Crystal & Space group & Method & Volume that the moments add [%] & Magnetic deformation [%] \\
\hline
Al1 Co1 Lu1 & Amm2, no. 38 & r2SCAN & 2.58 & 1.24 \\